## ZnO:Mo (P6_3mc, N_Mo = 5.9×10²⁰ cm⁻³, substitutional on 1.39% of the Zn sublattice), neutral dopants in a periodic supercell, lattice constants fixed at the undoped r2SCAN values, 3m site symmetry, without SOC
TASK on r²SCAN geometries results
remark: not checked against measurements
Fermi level above the conduction band edge (undoped host with as many electrons in jellium): 1.149 eV

## B4 ZnO, Ga replacing Zn neighboring Cu replacing Zn (Ga_Zn–Cu_Zn), +1 charge state, S = 1/2, symmetry close to C1
r²SCAN on HSE06 geometries results
net spin on all the Cu atoms: 0.68 electrons
net spin on all the Ga atoms: 0.00 electrons
net spin on all the O atoms: 0.30 electrons
net spin on all the Zn atoms: 0.02 electrons

## C-site vacancy in the interface region of SiO2 on a 4H-SiC(1-100) substrate, in 4H-SiC, d = 5.6 Å from interface 2, site CN = 4 (Si)
hybrid DFT (HSE06) results
remark: one site in one model
net spin moment (charge state 0): 0.00 μB
shortest distance across the vacancy, Si-Si (charge state 0): 2.70 Å

## Si-O bond breaking by HF(aq) in SiO2 modeled as a Si(OH)3-OSi(OH)3 cluster, 1 extra explicit H2O, 1 M etchant, associative mechanism
ωB97M-V/C-PCM//B3LYP-D4 results
remark: this method missed its lab check
Gibbs energy of the third intermediate relative to the separated reactants (adduct, 25 °C): 35.1 kJ/mol
Gibbs energy of the product complex relative to the separated reactants (25 °C): 8.8 kJ/mol

## the reaction MoH2Cp2* → MoHCp2* + H* on Mo(110)
rev-vdW-DF2 results
remark: this method puts whole depositions too far uphill; an adsorbate's ring lies on the surface, and has nearly left its metal
reaction energy (each species adsorbed separately): -0.20 eV

## 4H-SiC, F replacing C neighboring Be replacing Si (F_C–Be_Si), 4H polytype, charge +1, on the C site with 4 Si at 1.89 Å and the Si site with 4 C at 1.89 to 1.90 Å, atom: C with 1 Be at 1.80 Å and 3 Si at 1.84 to 1.85 Å, 1.8 Å from the defect
r²SCAN ΔSCF results
remark: such values missed their lab check
core-level C 1s binding-energy shift (relative to the same site in the perfect crystal): -0.48 eV
core-level C 1s binding-energy shift (relative to the mean over C's sites in the perfect crystal): -0.51 eV
initial-state part of the C 1s shift (relative to the same site in the perfect crystal): -0.50 eV
final-state (screening) part of the C 1s shift (relative to the same site in the perfect crystal): 0.02 eV

## low quartz (SiO2), Hf replacing Si neighboring F replacing O (Hf_Si–F_O), net spin moment: 0 μB for charge +1, 1 μB for charge 0, metastable defect configuration for charge 0
DFT (r2SCAN) results
remark: it has rearranged away from the named sites; one charge is never the lowest (negative U); other motions may carry the capture; one vibration describes it poorly; from an extrapolated curve; such barriers missed their lab check, and real ones can be far lower
Marcus capture barrier (hole capture at charge 0): 1.98 eV

## GaN(0001) under −1.5% lateral strain with an adlayer of hydrogen outside the reaction site, reaction NH3(g) + CH3* → NH2* + CH4(g) (exchange with a surface group; the molecule's H atom bonds to the surface group's C atom, and the rest of the molecule stays on the surface) at a surface Ga atom, 0.75 ML H coverage, H on an adjacent Ga, 1.02 nm² surface cell
HSE06-D3(BJ)//r²SCAN+rVV10 results
remark: not checked against measurements; includes a rearrangement after desorption
desorption energy of the gaseous product: -0.13 eV

## amorphous SiO2 on amorphous InGaZnO4, O atom (bonded to 1 H at 0.97 Å, 1 Zn at 2.11 Å and 2 In at 2.20 to 2.42 Å; bonded to the added H; 2.0 Å into the amorphous InGaZnO4 from the interface) at an O vacancy with added H and F (charge +2; 2.9 Å into the amorphous InGaZnO4 from the interface) in a stack
r²SCAN ΔSCF on HSE06 geometries results
remark: atoms' shifts narrowly missed their lab check; one small model of the interface; includes a wider rearrangement of the stack
core-level O 1s binding-energy shift (relative to the same atom without the defect): 1.96 eV

## WO3 with an amorphous structure, reaction W-O + H2O → W-OH + H-O of one molecule with one W-O bond, for one 1.69 Å W–O bond taken as typical, the attacked W having 5 O neighbours and the leaving O having 1 W neighbours
r²SCAN on r²SCAN+rVV10 geometries results
remark: the same calculation in r2SCAN+rVV10 missed its lab check on reaction energies; a learned potential made the glass; its cells are open ones, with large voids; the search is unsure in glasses with a metal; the attacked bond doesn't fully break
reaction energy (from the free gas and the empty glass, negative if favourable): -0.08 eV

## amorphous In-Zn oxide (In:Zn = 5:1), In atom (bonded to 5 O at 2.08 to 2.20 Å), defect-free, quenched sample 6
LAK on r²SCAN geometries results
remark: such values missed their lab check, which had only other elements; a learned potential made the glass
quadrupole coupling C_Q of ¹¹⁵In: 219 MHz

## bixbyite In2O3 [Ia-3], Zr replacing In neighboring Mg replacing In (Zr_In–Mg_In), charge +1, spin 1/2, on the In site with 6 O at a mean 2.18 Å and the In site with 6 O at a mean 2.19 Å, about C1 symmetry, nucleus: In with 6 O at 2.12 to 2.32 Å, 4.82 Å from the atom with the most spin
hybrid DFT (HSE06) results
remark: the isotropic part lacks core polarization
principal ¹¹⁵In hyperfine value (smallest in size): -52.7 MHz
principal ¹¹⁵In hyperfine value (middle in size): -56.8 MHz
principal ¹¹⁵In hyperfine value (largest in size): -57.1 MHz

## gaseous BMe2Cl, name: chlorodimethylborane
binary-encounter-Bethe (BEB) theory on G0W0 levels//ωB97X-D3(BJ) results
remark: not checked against measurements
total electron-impact ionization cross section at 100 eV: 11.2 Å²
total electron-impact ionization cross section at 200 eV: 8.70 Å²
total electron-impact ionization cross section at 500 eV: 5.01 Å²
total electron-impact ionization cross section at 1000 eV: 3.01 Å²

## amorphous phase of In-Ga-Zn-O with 1:4:1 cation stoichiometry, Ga atom (bonded to 5 O at 1.91 to 2.02 Å), melt-quench model no. 5, without defects
r²SCAN with semicore states results
remark: such values missed their lab check; a learned potential made the glass
quadrupole coupling C_Q of ⁷¹Ga: 17.4 MHz

## R3m-structured InGaZnO4 with 4.9×10²⁰ W atoms per cubic centimeter in place of 4% of its Zn atoms, layered crystal, Ga and Zn never sharing a layer, neutral dopant supercell, cell not relaxed after doping (undoped r2SCAN lattice), 3m site, no spin-orbit
DFT (r2SCAN) results
remark: not checked against measurements
Fermi level above the conduction band edge: 1.121 eV

## reaction of BCl2OH with H2O to form BCl(OH)2 and HCl in the gas phase
PBE0-D3(BJ)//ωB97X-D3(BJ) results
remark: the same calculation in ωB97M-V missed its lab check on activation energies
activation enthalpy at 298 K (from separated reactants, singlet path): 34.3 kJ/mol

## pristine (-111) facet of m-ZrO2, surface Zr atom (bonded to 6 O, and to Cl of the adsorbate; 1.3 Å below the adsorbate-free surface's top heavy atom; one of 4 alike) beside reacted GeCl4 (split into Cl3Ge (on O and Zr) and Cl (on Zr)), adsorbed at a surface density of 0.75 × 10¹⁴ per cm²
PBEsol ΔSCF on r²SCAN+rVV10 geometries results
remark: its lab check passed, but had no case like this; other products may be lower; less sure for a transition metal in a compound
core-level Zr 3d5/2 binding-energy shift (relative to the substrate's own line): 0.04 eV

## amorphous In-Ga-O with In:Ga = 1:1, O atom (neighbours Ga at 1.90 Å (which has 4 O), Ga at 1.93 Å (4 O), Ga at 1.98 Å (5 O); 2.38 Å from the defect) at an O vacancy (charge 0; the missing O was bonded to 3 Ga; nearest metals Ga at 1.5 Å, Ga at 1.6 Å, Ga at 2.4 Å, In at 3.4 Å and Ga at 3.4 Å)
r²SCAN with half a core hole results
remark: such values missed their lab check; a learned potential made the glass
shift of the onset of the O K-edge absorption (relative to the same atom without the defect): -0.50 eV
shift of the centroid of the O K-edge absorption (relative to the same atom without the defect): -0.30 eV

## P vacancy near the interface between HfO2 and In-terminated InP(001), 4.9 Å into the InP from interface 2, the lower cation-terminated (001) face of InP against HfO2, at a site bonded to 4 In
hybrid DFT (HSE06) results
remark: one site in one model; this method missed its lab check; includes rebonding
mass-weighted displacement ΔQ between the charge states (+1/-1): 15.1 amu^½ Å

## the transition state of the gas-phase ligand exchange Sb(N(CH3)2)3 + Si2H6 → SbH(N(CH3)2)2 + CH3N(CH3)SiH2SiH3, singlet path
ωB97X-D3(BJ) results
Si-N distance (forming bond): 1.95 Å
Si-N Mayer bond order (forming bond): 0.64

## zinc blende GaP, H in an interstitial position neighboring N replacing P (H_i–N_P), charge +1, atom: N with 1 H at 1.03 Å and 3 Ga at 2.06 Å, part of the defect
r²SCAN ΔSCF results
remark: such values missed their lab check; one k-point can split like atoms by about 0.3 eV
core-level N 1s binding-energy shift (relative to N on P's site at charge 0): 0.90 eV
initial-state part of the N 1s shift (relative to N on P's site at charge 0): 0.37 eV
final-state (screening) part of the N 1s shift (relative to N on P's site at charge 0): 0.53 eV

## cleavage of Ge–O in Ge(GeH3)(OH)2–OGeH3 by HF (aq.), native Ge oxide cluster model, associative attack at 1 molar etchant, with 3 more water molecules included explicitly
LC-ωPBE-D3(BJ)/SMD//B3LYP-D4 results
remark: this method missed its lab check
Gibbs energy of the reactant complex relative to the separated reactants (25 °C): 20.7 kJ/mol
Gibbs energy of the first transition state relative to the separated reactants (Ge-F forms, 25 °C): 58.1 kJ/mol
Gibbs energy of the first intermediate relative to the separated reactants (adduct, 25 °C): 24.4 kJ/mol
Gibbs energy of the second intermediate relative to the separated reactants (adduct, 25 °C): 54.9 kJ/mol
Gibbs energy of the third intermediate relative to the separated reactants (adduct, 25 °C): 23.9 kJ/mol
Gibbs energy of the fourth transition state relative to the separated reactants (Ge-O breaks, 25 °C): 25.6 kJ/mol

## O vacancy with added F near the Al2O3/As-terminated GaAs(001) interface, 1.8 Å into the amorphous Al2O3 from interface 1, the upper (001) face of GaAs terminated in arsenic, against Al2O3
HISS results
remark: one site in one model; shallow levels aren't counted; includes a wider rearrangement of the stack; its depth differs with its charge
stable charge with the Fermi level at the VBM of GaAs: 1 e
stable charge with the Fermi level at the CBM of GaAs: -1 e

## hydroxylated monoclinic HfO2(-111), with 2.3 terminal OH and 2.3 bridging OH per nm², band of the symmetric C-H stretch of CH3 bonded to C (mixed with the symmetric C-H stretch of CH2 bonded to two C; one mode per cell) at the reacting site after the step O-H* + Si(nPr)Cl3 → O-Si(nPr)Cl2* + HCl, 1.3 nm² cell
r²SCAN+rVV10 results
remark: such values missed their lab check in r2SCAN+rVV10; the product may have lower forms
harmonic wavenumber: 3009 cm-1
anharmonic wavenumber (Morse estimate): 2879 cm-1
harmonic wavenumber with D in place of H: 2162 cm-1

## otherwise H-terminated Si(111), band of the Si-H stretch of SiH bonded to three Si (one mode per cell) at the reacting site after the step SiH2Cl2(g) → SiH2Cl* + Cl* (at two neighbouring top atoms (bare Si and bare Si)), slab model with a cell area of 1.2 nm²
DFT (PBEsol) results
remark: the product may have lower forms
harmonic wavenumber: 2110 cm-1

## amorphous In-Zn-O with In:Zn = 2:1, O atom (bonded to 3 In and 1 Zn at 1.99 to 2.22 Å), melt-quench model no. 3, without defects
LAK on r²SCAN geometries results
remark: such values missed their lab check; a learned potential made the glass
quadrupole coupling C_Q of ¹⁷O: 2.03 MHz

## hydroxyl-terminated hexagonal La2O3(0001) with a surface OH density of 10.0 nm⁻², band of the symmetric La-O stretch of OH bonded to Hf and two La (one mode per cell) at the reacting site after the step O-H* + O-HfCl3* → (O)2HfCl2* + HCl (earlier: HfCl4 binds at O-H and loses Cl as HCl), slab model with a cell area of 1.2 nm²
DFT (PBEsol) results
remark: not checked against measurements; one of several forms of this termination; the product may have lower forms; less sure, as it couples to atoms that were held
infrared intensity (per cell, field normal to the surface): 0.1 km/mol

## SnF4(001), reaction Sn(CF3COO)* + F* + CF3COOH(g) → Sn(CF3COO)2* + HF(g) at a top Sn atom (originally bonded to 6 F), 1.65 nm² cell
rev-vdW-DF2//r²SCAN+rVV10 results
remark: not checked against measurements; a state may be metastable
reaction energy of the ligand's uptake: 0.08 eV

## bond scission in NH2* giving NH* + H* on Si-terminated tetragonal WSi2(112) after adsorption of an additional 14.5 Si atoms nm⁻², periodic surface cell of 1.24 square nanometres
rev-vdW-DF2 results
remark: not checked against measurements; the surface itself rearranges; an adsorbed state may be short-lived; the search may have missed a lower arrangement of the layer
reaction energy (each species adsorbed separately): -0.61 eV

## BiSbTe3 [P2/m], interstitial Ta, an ordered alloy
r²SCAN+rVV10 results
remark: this charge state isn't settled
Bader charge of the Ta atom (defect charge +5): 1.50 e
Bader charge of the Ta atom (defect charge +3): 1.37 e
Bader charge of the Ta atom (defect charge +2): 1.29 e
Bader charge of the Ta atom (defect charge +1): 1.20 e
Bader charge of the Ta atom (defect charge -1): 1.07 e

## single Co adatom on the Cu(111) surface whose outermost layer is one-quarter Ta
RPBE results
remark: not checked against measurements; a lower route may have been missed; the adatom is metastable, as it's lower once it enters or rearranges the surface; it may sink or react before it hops; functionals disagree on its spin; the added element's arrangement is assumed
hopping diffusion barrier in the easiest direction: 0.529 eV
barrier for exchange with a surface atom: 0.371 eV

## uncovered (110) face of tungsten, O atom (bonded to C, and to 2 W of the surface; one of 2 alike) of intact adsorbed CoCp(CO)2, adsorbed at a surface density of 0.88 × 10¹⁴ per cm²
r²SCAN on r²SCAN+rVV10 geometries results
remark: at best metastable, as a reacted form is lower
Bader charge of O (ground state): -1.14 e
Bader charge of O (with the core hole, counting its charge): -0.76 e
adsorbate's gain of Bader electrons with the core hole (which overstates the charge transfer): 0.80